At the WC level, tetragonal CaSr (P4/mmm, no. 123) shows a DOS near E_F (about ±0.4 eV) of 1.258 states/eV per atom.